gaseous Al(CH2tBu)Cl2, name: dichloro(neopentyl)aluminium / G0W0@ωB97X-D3(BJ)//ωB97X-D3(BJ) (remark: not checked against measurements) / binding energy of the occupied level numbered 2 from the HOMO, degenerate sets counted once 11.6 eV / binding energy of the occupied level numbered 3 from the HOMO, degenerate sets counted once 11.9 eV / binding energy of the occupied level numbered 4 from the HOMO, degenerate sets counted once 11.9 eV / binding energy of the occupied level numbered 5 from the HOMO, degenerate sets counted once 12.2 eV / binding energy of the occupied level numbered 6 from the HOMO, degenerate sets counted once 12.4 eV / binding energy of the occupied level numbered 7 from the HOMO, degenerate sets counted once 12.7 eV
gaseous TeH(iPr), name: hydrido(isopropyl)tellurium / G0W0@ωB97X-D3(BJ)//ωB97X-D3(BJ) (remark: not checked against measurements) / binding energy of the occupied level numbered 2 from the HOMO, degenerate sets counted once 10.2 eV / binding energy of the occupied level numbered 3 from the HOMO, degenerate sets counted once 11.9 eV / binding energy of the occupied level numbered 4 from the HOMO, degenerate sets counted once 12.7 eV / binding energy of the occupied level numbered 5 from the HOMO, degenerate sets counted once 12.7 eV / binding energy of the occupied level numbered 6 from the HOMO, degenerate sets counted once 14.1 eV / binding energy of the occupied level numbered 7 from the HOMO, degenerate sets counted once 14.6 eV
gaseous GaMe2(SiMe3), name: dimethyl(trimethylsilyl)gallium / G0W0@ωB97X-D3(BJ)//ωB97X-D3(BJ) (remark: not checked against measurements) / binding energy of the occupied level numbered 2 from the HOMO, degenerate sets counted once 9.6 eV / binding energy of the occupied level numbered 3 from the HOMO, degenerate sets counted once 10.8 eV / binding energy of the occupied level numbered 4 from the HOMO, degenerate sets counted once 13.2 eV / binding energy of the occupied level numbered 5 from the HOMO, degenerate sets counted once 13.5 eV / binding energy of the occupied level numbered 6 from the HOMO, degenerate sets counted once 13.8 eV / binding energy of the occupied level numbered 7 from the HOMO, degenerate sets counted once 14.2 eV
gaseous AlCl2(StBu), name: (tert-butanethiolato)dichloroaluminium / G0W0@ωB97X-D3(BJ)//ωB97X-D3(BJ) (remark: not checked against measurements) / binding energy of the occupied level numbered 2 from the HOMO, degenerate sets counted once 10.7 eV / binding energy of the occupied level numbered 3 from the HOMO, degenerate sets counted once 11.7 eV / binding energy of the occupied level numbered 4 from the HOMO, degenerate sets counted once 12.1 eV / binding energy of the occupied level numbered 5 from the HOMO, degenerate sets counted once 12.6 eV / binding energy of the occupied level numbered 6 from the HOMO, degenerate sets counted once 12.6 eV / binding energy of the occupied level numbered 7 from the HOMO, degenerate sets counted once 12.6 eV